Relaxed structures from a DFT study of interstitial Zr at the 30° Shockley partial in Si (Fd-3m)

They can include metastable forms and reference structures, such as a clean host or a free molecule. Learned potentials proposed many of the starting structures, and made any amorphous part.

The defect in the dipole's cell (Si576Zr, charge -2), relaxed in r2SCAN:
577
Lattice="20.5541 -18.8822 0.9265 19.5229 18.8822 -0.7957 0 0 15.3992" pbc="T T T"
Si 11.985 9.024 -0.326
Si 27.564 9.819 -0.265
Si 16.492 5.889 -0.162
Si 25.379 6.666 -0.179
Si 25.358 9.015 -0.188
Si 14.224 9.814 -0.221
Si 14.244 12.183 -0.212
Si 21.012 2.741 -0.052
Si 16.547 3.533 -0.091
Si 23.221 3.529 -0.075
Si 23.167 5.881 -0.132
Si 18.718 6.67 -0.132
Si 18.698 9.026 -0.149
Si 20.923 9.807 -0.141
Si 20.933 12.164 -0.112
Si 23.154 12.947 -0.134
Si 16.489 12.964 -0.129
Si 23.192 15.303 -0.065
Si 16.57 15.325 -0.046
Si 18.81 16.111 -0.014
Si 12.382 -0.414 0.147
Si 18.914 -0.398 0.082
Si 14.553 0.389 0.073
Si 21.118 0.388 0.061
Si 12.424 -2.78 0.272
Si 25.732 -2.742 0.268
Si 28.07 -6.687 0.402
Si 10.286 -6.035 0.44
Si 10.285 -3.727 0.441
Si 30.214 -3.554 0.441
Si 30.307 -5.903 0.5
Si 8.047 -6.731 0.557
Si 5.877 -2.777 0.674
Si 32.591 -2.68 0.768
Si 5.956 -0.396 0.851
Si 3.792 0.407 0.941
Si 39.556 -0.402 1.067
Si 37.37 0.415 1.113
Si 4.068 2.762 1.165
Si 6.336 3.526 1.247
Si 32.831 -0.32 1.278
Si 6.378 5.889 1.322
Si 33.109 3.656 1.469
Si 33.127 5.982 1.499
Si 8.627 6.643 1.518
Si 28.698 6.709 1.606
Si 28.686 9.049 1.631
Si 10.87 9.827 1.577
Si 9.19 -0.625 1.721
Si 10.951 2.692 1.678
Si 30.907 2.881 1.657
Si 13.132 5.877 1.674
Si 26.5 5.892 1.735
Si 15.361 6.67 1.747
Si 15.348 9.034 1.718
Si 24.249 9.796 1.747
Si 13.174 3.515 1.76
Si 26.542 3.538 1.787
Si 19.835 5.882 1.801
Si 22.054 6.664 1.794
Si 22.031 9.016 1.78
Si 17.581 9.814 1.772
Si 24.251 12.145 1.773
Si 17.596 12.175 1.798
Si 19.83 12.954 1.822
Si 28.827 -0.382 1.947
Si 17.675 2.743 1.856
Si 24.341 2.743 1.851
Si 19.891 3.528 1.863
Si 19.892 15.311 1.9
Si 22.117 16.105 1.886
Si 15.599 -0.401 2.045
Si 22.252 -0.4 1.987
Si 11.25 0.367 2.044
Si 17.803 0.391 2.005
Si 24.451 0.39 1.956
Si 17.977 -16.098 2.101
Si 20.201 -15.311 2.084
Si 20.169 -3.535 2.119
Si 15.725 -2.754 2.135
Si 22.382 -2.751 2.125
Si 20.247 -12.954 2.156
Si 22.475 -12.176 2.173
Si 15.825 -12.143 2.211
Si 15.823 -9.798 2.237
Si 22.489 -9.817 2.202
Si 18.04 -9.019 2.2
Si 24.721 -9.042 2.248
Si 18.015 -6.669 2.188
Si 24.707 -6.679 2.226
Si 13.57 -5.906 2.249
Si 20.232 -5.888 2.177
Si 13.528 -3.554 2.199
Si 26.891 -3.531 2.218
Si 26.937 -5.893 2.3
Si 9.17 -2.885 2.332
Si 29.117 -2.71 2.307
Si 30.886 0.622 2.27
Si 29.194 -9.86 2.399
Si 11.384 -9.064 2.353
Si 11.373 -6.726 2.376
Si 31.439 -6.678 2.461
Si 6.94 -5.96 2.501
Si 6.962 -3.621 2.548
Si 33.681 -5.9 2.626
Si 33.717 -3.526 2.685
Si 7.26 0.362 2.7
Si 35.996 -2.757 2.792
Si 2.722 -0.408 2.86
Si 0.534 0.403 2.909
Si 36.28 -0.401 3.023
Si 34.125 0.431 3.132
Si 7.482 2.702 3.154
Si 34.208 2.803 3.329
Si 32.019 6.737 3.44
Si 9.752 3.43 3.537
Si 29.787 3.718 3.547
Si 9.753 5.82 3.475
Si 29.784 6.027 3.548
Si 11.987 9.022 3.527
Si 11.988 6.644 3.575
Si 14.221 9.819 3.63
Si 27.578 9.806 3.585
Si 14.241 12.192 3.645
Si 14.315 2.733 3.725
Si 27.649 2.766 3.714
Si 16.489 5.882 3.687
Si 23.176 5.883 3.717
Si 18.714 6.667 3.718
Si 25.388 6.671 3.669
Si 18.698 9.025 3.699
Si 25.364 9.021 3.662
Si 20.924 9.807 3.708
Si 20.939 12.164 3.735
Si 23.163 12.948 3.713
Si 16.484 12.961 3.724
Si 27.694 0.398 3.845
Si 21.019 2.744 3.798
Si 16.54 3.525 3.761
Si 23.228 3.53 3.773
Si 16.531 15.322 3.799
Si 23.219 15.305 3.78
Si 18.778 16.11 3.829
Si 18.947 -0.395 3.926
Si 25.519 -0.4 3.916
Si 21.148 0.392 3.908
Si 21.284 -16.112 3.999
Si 16.894 -15.292 4.047
Si 23.525 -15.321 4.025
Si 19.05 -2.748 4.033
Si 14.444 0.385 3.954
Si 23.58 -12.962 4.1
Si 16.924 -12.941 4.116
Si 19.143 -12.162 4.09
Si 19.149 -9.808 4.121
Si 21.372 -9.03 4.124
Si 21.35 -6.675 4.109
Si 16.902 -5.889 4.114
Si 23.575 -5.898 4.136
Si 16.844 -3.538 4.06
Si 23.515 -3.542 4.067
Si 12.416 -2.776 4.13
Si 25.733 -2.748 4.103
Si 12.231 -0.431 4.053
Si 25.822 -12.189 4.165
Si 25.844 -9.822 4.186
Si 14.712 -9.022 4.172
Si 14.692 -6.675 4.164
Si 12.503 -9.818 4.256
Si 28.084 -9.042 4.298
Si 28.086 -6.663 4.25
Si 10.242 -5.914 4.297
Si 30.325 -5.844 4.346
Si 10.225 -3.553 4.305
Si 30.333 -3.455 4.287
Si 8.044 -6.729 4.409
Si 5.921 -2.796 4.517
Si 32.615 -2.715 4.617
Si 6.138 -0.435 4.639
Si 3.932 0.39 4.744
Si 30.923 0.617 4.726
Si 39.494 -0.404 4.948
Si 32.982 -0.389 5.012
Si 37.302 0.403 5.008
Si 4.091 2.754 5.004
Si 6.352 3.517 5.08
Si 6.389 5.885 5.163
Si 33.13 3.629 5.271
Si 33.137 5.964 5.335
Si 30.93 2.87 5.379
Si 8.633 6.645 5.362
Si 10.87 9.84 5.424
Si 10.923 2.676 5.545
Si 13.123 5.864 5.528
Si 28.692 6.721 5.51
Si 28.683 9.058 5.509
Si 13.158 3.498 5.615
Si 26.538 3.545 5.64
Si 19.838 5.884 5.65
Si 26.494 5.897 5.593
Si 15.356 6.658 5.595
Si 22.056 6.664 5.641
Si 15.348 9.02 5.562
Si 22.031 9.016 5.629
Si 17.58 9.808 5.619
Si 24.248 9.795 5.598
Si 24.245 12.143 5.628
Si 17.601 12.169 5.644
Si 28.976 -0.358 5.702
Si 17.68 2.746 5.704
Si 24.339 2.746 5.707
Si 19.895 3.53 5.712
Si 19.833 12.952 5.666
Si 19.889 15.31 5.732
Si 22.12 16.105 5.719
Si 17.825 0.394 5.832
Si 24.444 0.393 5.839
Si 20.188 -15.315 5.937
Si 15.63 -0.401 5.854
Si 22.246 -0.4 5.858
Si 17.959 -16.109 5.954
Si 20.239 -12.958 6.008
Si 22.469 -12.173 6.025
Si 18.013 -6.67 6.04
Si 20.229 -5.889 6.028
Si 13.533 -3.555 6.048
Si 20.167 -3.536 5.968
Si 15.729 -2.753 5.977
Si 22.38 -2.753 5.971
Si 11.096 0.346 5.993
Si 15.826 -12.148 6.055
Si 15.823 -9.8 6.086
Si 22.488 -9.814 6.052
Si 18.039 -9.022 6.05
Si 24.721 -9.035 6.099
Si 24.711 -6.672 6.074
Si 13.575 -5.906 6.093
Si 26.944 -5.88 6.146
Si 26.902 -3.513 6.056
Si 29.137 -2.692 6.132
Si 29.198 -9.856 6.247
Si 11.381 -9.059 6.183
Si 11.376 -6.724 6.18
Si 31.433 -6.66 6.312
Si 9.144 -2.874 6.312
Si 6.933 -5.964 6.356
Si 6.945 -3.627 6.429
Si 33.679 -5.897 6.493
Si 33.721 -3.525 6.554
Si 35.987 -2.76 6.665
Si 2.783 -0.407 6.652
Si 0.593 0.399 6.713
Si 7.094 0.39 6.655
Si 36.162 -0.396 6.919
Si 9.146 -0.621 6.967
Si 33.957 0.426 7.025
Si 7.452 2.72 7.025
Si 34.163 2.79 7.174
Si 9.744 5.826 7.328
Si 32.026 6.725 7.28
Si 9.736 3.439 7.393
Si 29.848 3.545 7.384
Si 29.828 5.906 7.39
Si 11.982 6.646 7.424
Si 11.984 9.023 7.373
Si 27.564 9.82 7.439
Si 16.493 5.888 7.537
Si 25.379 6.668 7.524
Si 25.358 9.017 7.514
Si 14.227 9.797 7.474
Si 14.252 12.159 7.483
Si 27.847 0.418 7.649
Si 14.329 2.733 7.571
Si 21.016 2.743 7.649
Si 27.656 2.764 7.559
Si 16.547 3.533 7.609
Si 23.225 3.531 7.626
Si 23.168 5.883 7.57
Si 18.718 6.671 7.568
Si 18.697 9.028 7.551
Si 20.923 9.808 7.558
Si 20.931 12.164 7.588
Si 23.153 12.947 7.566
Si 16.491 12.951 7.572
Si 16.56 15.312 7.644
Si 23.189 15.303 7.633
Si 25.632 -0.396 7.738
Si 18.802 16.107 7.674
Si 21.296 -16.115 7.839
Si 12.381 -0.413 7.848
Si 18.92 -0.396 7.785
Si 14.552 0.389 7.775
Si 21.127 0.39 7.768
Si 16.865 -15.312 7.898
Si 23.535 -15.325 7.863
Si 23.585 -12.966 7.942
Si 19.133 -12.171 7.941
Si 16.837 -3.536 7.91
Si 23.517 -3.537 7.909
Si 19.043 -2.749 7.882
Si 25.738 -2.748 7.941
Si 16.91 -12.955 7.967
Si 25.827 -12.197 8.008
Si 19.146 -9.814 7.97
Si 25.844 -9.828 8.033
Si 14.706 -9.029 8.021
Si 21.37 -9.032 7.974
Si 14.682 -6.68 8.016
Si 21.352 -6.675 7.957
Si 16.894 -5.889 7.965
Si 23.577 -5.895 7.983
Si 12.424 -2.779 7.974
Si 12.49 -9.812 8.102
Si 28.082 -9.043 8.146
Si 28.079 -6.665 8.099
Si 10.284 -6.032 8.142
Si 10.284 -3.724 8.143
Si 30.296 -3.451 8.14
Si 30.313 -5.841 8.202
Si 8.046 -6.73 8.259
Si 5.875 -2.778 8.372
Si 32.571 -2.717 8.465
Si 5.953 -0.397 8.55
Si 3.789 0.406 8.64
Si 39.565 -0.408 8.756
Si 37.381 0.403 8.798
Si 4.067 2.76 8.864
Si 6.335 3.525 8.945
Si 32.835 -0.387 8.954
Si 6.378 5.889 9.021
Si 33.117 3.614 9.14
Si 33.133 5.953 9.184
Si 8.626 6.644 9.216
Si 28.701 6.709 9.316
Si 28.687 9.05 9.336
Si 10.867 9.837 9.271
Si 9.188 -0.624 9.422
Si 10.95 2.691 9.378
Si 30.912 2.866 9.352
Si 13.132 5.876 9.373
Si 26.503 5.893 9.438
Si 15.362 6.667 9.446
Si 15.349 9.029 9.419
Si 24.248 9.797 9.448
Si 13.173 3.515 9.459
Si 26.552 3.54 9.494
Si 19.835 5.883 9.501
Si 22.053 6.665 9.494
Si 22.03 9.018 9.481
Si 17.58 9.813 9.474
Si 24.249 12.146 9.473
Si 17.596 12.174 9.504
Si 19.828 12.955 9.522
Si 28.844 -0.39 9.649
Si 17.676 2.744 9.556
Si 24.351 2.747 9.551
Si 19.892 3.529 9.563
Si 19.883 15.312 9.596
Si 22.11 16.105 9.582
Si 15.599 -0.401 9.745
Si 22.283 -0.397 9.685
Si 11.248 0.367 9.744
Si 17.804 0.392 9.705
Si 24.495 0.396 9.655
Si 17.973 -16.11 9.79
Si 20.197 -15.317 9.777
Si 20.168 -3.534 9.812
Si 15.726 -2.753 9.835
Si 22.38 -2.75 9.812
Si 20.242 -12.96 9.853
Si 15.822 -12.152 9.907
Si 22.472 -12.18 9.87
Si 15.822 -9.804 9.934
Si 22.485 -9.821 9.9
Si 18.038 -9.023 9.898
Si 24.716 -9.046 9.947
Si 18.016 -6.671 9.886
Si 24.701 -6.684 9.923
Si 13.57 -5.904 9.95
Si 20.232 -5.888 9.874
Si 13.529 -3.552 9.9
Si 26.869 -3.538 9.896
Si 30.916 0.599 9.935
Si 26.928 -5.898 9.998
Si 9.168 -2.884 10.033
Si 29.084 -2.723 10
Si 29.193 -9.857 10.099
Si 11.384 -9.061 10.055
Si 11.374 -6.724 10.077
Si 31.426 -6.664 10.165
Si 6.938 -5.959 10.202
Si 6.96 -3.62 10.248
Si 33.693 -5.945 10.325
Si 33.777 -3.592 10.303
Si 7.256 0.362 10.4
Si 36.025 -2.769 10.508
Si 2.718 -0.408 10.559
Si 0.528 0.399 10.609
Si 36.324 -0.414 10.717
Si 34.173 0.404 10.768
Si 7.48 2.702 10.854
Si 34.216 2.783 11.012
Si 32.03 6.72 11.13
Si 9.75 3.43 11.236
Si 9.751 5.82 11.173
Si 29.796 6.009 11.249
Si 11.985 9.023 11.221
Si 29.808 3.696 11.256
Si 11.985 6.646 11.272
Si 14.222 9.811 11.33
Si 27.578 9.806 11.287
Si 14.315 2.734 11.425
Si 27.663 2.762 11.421
Si 16.488 5.883 11.388
Si 23.176 5.882 11.417
Si 18.714 6.668 11.418
Si 25.389 6.67 11.37
Si 18.698 9.025 11.401
Si 25.364 9.02 11.362
Si 20.923 9.808 11.408
Si 14.244 12.18 11.353
Si 20.938 12.166 11.436
Si 23.162 12.949 11.414
Si 16.483 12.962 11.433
Si 21.022 2.744 11.495
Si 16.54 3.526 11.461
Si 23.231 3.529 11.472
Si 16.541 15.324 11.524
Si 23.212 15.307 11.479
Si 18.784 16.11 11.536
Si 18.954 -0.395 11.621
Si 25.559 -0.392 11.629
Si 21.158 0.392 11.601
Si 27.755 0.395 11.569
Si 21.277 -16.116 11.697
Si 16.896 -15.299 11.738
Si 23.518 -15.327 11.723
Si 19.055 -2.748 11.732
Si 14.443 0.386 11.653
Si 23.573 -12.97 11.798
Si 16.923 -12.946 11.814
Si 19.142 -12.166 11.788
Si 19.147 -9.811 11.819
Si 21.37 -9.032 11.822
Si 21.349 -6.676 11.808
Si 16.904 -5.89 11.812
Si 23.573 -5.9 11.833
Si 16.849 -3.538 11.759
Si 23.498 -3.544 11.754
Si 12.416 -2.775 11.83
Si 25.706 -2.744 11.772
Si 12.231 -0.43 11.752
Si 25.814 -12.201 11.864
Si 12.508 -9.831 11.949
Si 25.832 -9.838 11.885
Si 14.713 -9.025 11.869
Si 14.694 -6.678 11.862
Si 28.064 -6.692 11.946
Si 30.284 -3.512 11.944
Si 28.065 -9.061 11.996
Si 10.241 -5.913 11.998
Si 10.225 -3.553 12.005
Si 8.043 -6.729 12.109
Si 30.286 -5.873 12.061
Si 32.671 -2.895 12.193
Si 5.916 -2.795 12.215
Si 6.133 -0.434 12.339
Si 3.926 0.389 12.445
Si 30.99 0.583 12.367
Si 39.493 -0.403 12.656
Si 37.304 0.412 12.718
Si 4.086 2.752 12.704
Si 33.169 -0.242 12.753
Si 6.349 3.515 12.78
Si 6.385 5.882 12.862
Si 33.147 3.613 12.974
Si 33.144 5.952 13.029
Si 30.954 2.826 13.084
Si 8.631 6.642 13.06
Si 10.87 9.832 13.121
Si 10.923 2.677 13.244
Si 13.122 5.867 13.226
Si 28.697 6.712 13.206
Si 28.687 9.051 13.206
Si 13.158 3.5 13.313
Si 26.54 3.538 13.34
Si 19.837 5.883 13.349
Si 26.498 5.891 13.292
Si 15.355 6.662 13.297
Si 22.055 6.663 13.34
Si 15.346 9.025 13.267
Si 22.03 9.016 13.329
Si 17.579 9.809 13.321
Si 24.247 9.794 13.297
Si 24.245 12.143 13.327
Si 17.602 12.17 13.349
Si 17.68 2.745 13.402
Si 24.339 2.745 13.407
Si 19.895 3.529 13.409
Si 19.833 12.954 13.369
Si 19.893 15.312 13.44
Si 22.121 16.106 13.423
Si 29.001 -0.368 13.475
Si 17.826 0.394 13.526
Si 24.443 0.392 13.534
Si 20.187 -15.312 13.636
Si 15.631 -0.402 13.55
Si 22.247 -0.4 13.553
Si 17.959 -16.099 13.654
Si 20.239 -12.955 13.707
Si 22.468 -12.175 13.724
Si 18.042 -9.02 13.749
Si 18.015 -6.669 13.74
Si 20.232 -5.888 13.728
Si 13.535 -3.557 13.747
Si 20.172 -3.535 13.669
Si 26.805 -3.53 13.739
Si 15.732 -2.754 13.676
Si 22.386 -2.752 13.673
Si 11.096 0.347 13.692
Si 15.83 -12.146 13.754
Si 15.826 -9.8 13.784
Si 22.484 -9.815 13.752
Si 24.717 -9.042 13.797
Si 24.703 -6.68 13.775
Si 13.576 -5.908 13.791
Si 26.936 -5.9 13.848
Si 29.028 -2.843 13.827
Si 29.193 -9.86 13.945
Si 11.385 -9.067 13.877
Si 11.378 -6.73 13.876
Zr 31.41 -1.71 13.943
Si 31.435 -6.673 14.004
Si 9.143 -2.873 14.011
Si 6.933 -5.963 14.056
Si 6.943 -3.625 14.127
Si 33.673 -5.895 14.187
Si 33.781 -3.539 14.226
Si 36 -2.736 14.388
Si 2.779 -0.406 14.357
Si 0.588 0.401 14.42
Si 7.094 0.39 14.354
Si 36.153 -0.369 14.632
Si 9.146 -0.621 14.665
Si 7.452 2.72 14.724
Si 33.993 0.578 14.779
Si 34.204 2.901 14.921
Si 9.744 5.827 15.027
Si 32.027 6.717 14.975
Si 9.735 3.44 15.092
Si 29.849 3.523 15.077
Si 29.831 5.89 15.085
Si 11.982 6.647 15.124
Si 14.328 2.734 15.27
Si 27.654 2.749 15.259
Si 27.797 0.401 15.365
Si 21.291 -16.113 15.541
Si 25.591 -0.397 15.451
Si 16.902 -15.264 15.606
Si 23.531 -15.327 15.564
Si 23.581 -12.969 15.643
Si 19.149 -12.149 15.642
Si 16.839 -3.537 15.611
Si 23.515 -3.537 15.621
Si 19.046 -2.75 15.584
Si 16.932 -12.92 15.669
Si 25.822 -12.203 15.708
Si 19.155 -9.799 15.671
Si 25.837 -9.837 15.732
Si 14.706 -9.031 15.72
Si 21.377 -9.024 15.675
Si 14.682 -6.682 15.715
Si 21.356 -6.67 15.659
Si 16.894 -5.89 15.664
Si 23.58 -5.893 15.687
Si 12.491 -9.819 15.798
Si 28.072 -9.06 15.846
